orthorhombic Sc2AlN3 (space group Immm, orthorhombic) by r²SCAN → me* 0.34 m_0
cubic Ag2O (space group Pn-3m), (111) surface, 5.6 Å film by r²SCAN → electron affinity (EA) 4.57 eV
Al2CS (space group R3m), (11-20) surface, 5.2 Å film by GGA-PBE → surface energy σ 1.30 J/m²
BN (space group P-6m2), S substituting for N (site 1 of 2), 1 in 18 by rev-vdW-DF2 → total spin moment ms of the cell 1 Bohr magnetons
Ti2ZrSe4Te2 (space group C2/m) by DFT-LDA → electronic density of states near the Fermi level (within about 0.4 eV) 0.376 states/eV per atom
rhombohedral NbS2 (space group R-3m, rhombohedral), two-dimensional structure, 1-layer-thick film by PBE+D3(BJ) → work function 5.30 eV
VSi2, film, in (0001) orientation,, thickness ≈ 8 Å by r²SCAN → electronic density of states near the Fermi level (within about 0.2 eV) 0.356 states/eV per atom, DOS spin polarization near EF -15.38 %, largest local magnetic moment (spin contribution) 1.336 Bohr magnetons
cubic MnZn (space group Pm-3m, cubic) by WC → electronic density of states near the Fermi level (within about 0.2 eV) 0.510 states/eV per atom, Fermi-surface average of vF 2.819 10⁵ m/s, DOS spin polarization near EF -56.22 %, largest local magnetic moment (spin contribution) 2.709 Bohr magnetons [measured: Mn0.50Zn0.50 (alloy, β1, CsCl type, Pm-3m): ordered moment 3.4 μB (for Mn, canted, total Mn moment, neutron diffraction)]
hexagonal TiMoTe4 (space group P-6m2, hexagonal), neutral Mo_Ti defect, (0001)-oriented, in-plane biaxial strain of +1.5%, supercell size 24 atoms by DFT-LDA → electronic density of states near the Fermi level (within about 0.4 eV) 0.441 states/eV per atom
tetragonal VNbO4 (space group I41md, tetragonal), (110)-oriented surface, film 9.4 angstroms in thickness by GGA-PBEsol → surface energy σ 1.02 J/m²
CrSiTeS2, two-dimensional structure by GGA-PBE (remark: not the ground state) → total magnetic moment per atom 0.60 μB/atom
monoclinic Ge5STe4 (space group Cm, monoclinic), (010)-oriented surface, film 6.1 angstroms in thickness by DFT-LDA (remark: doubtful) → calculated minimum direct band gap 0.540 eV